r2SCAN on r2SCAN+rVV10 geometries run on bare Pnma-NiSi(010) (shortest cell edge along b), surface Ni atom (bonded to 4 Si, and to S of the adsorbate; 0.2 Å above the adsorbate-free surface's top heavy atom; one of 2 alike) beside intact adsorbed H2S, θ = 0.89 nm⁻² (remark: the thin slab distorts; the surface is metastable, as it has a lower form; at best metastable, as a reacted form is lower; a bond of the surface opens) finished: initial-state Bader charge of Ni (no core hole) = -0.30 e, atoms-in-molecules (AIM) charge on Ni with the core vacancy present and its charge counted = 0.04 e, peak-to-peak variation of the initial-state nickel 2p3/2 shift among like atoms = 0.07 eV
r2SCAN on r2SCAN+rVV10 geometries run on pristine NiAl(110), surface Ni atom (bonded to H, 6 Al and 4 Ni, and to Si of the adsorbate; level with the adsorbate-free surface's top heavy atom; one of 2 alike) beside intact adsorbed SiH3(NEt2), θ = 1.08 nm⁻² finished: initial-state Bader charge of Ni (no core hole) = -1.36 e, atoms-in-molecules (AIM) charge on Ni with the core vacancy present and its charge counted = -0.59 e